Calculated properties

amorphous HfO₂ surface bearing 6.7 OH groups per nm², HfCl4 adsorbed on a full inhibitor layer of CF3C2H4SH (bound by CF3C2H4SH + OH* → C3H4SF3* + H2O; 3.3 per nm²), 1.19 nm² cell by r2SCAN+rVV10 (remark: one patch of a glass that a learned potential made) → minimum Cl(molecule)–Hf(surface) distance 2.83 Å, shortest distance from the molecule's Hf to an inhibitor's S 2.78 Å, z-position of the precursor Hf relative to the top heavy atom of the undisturbed layer -2.7 Å, Bader charge of the adsorbate -0.11 e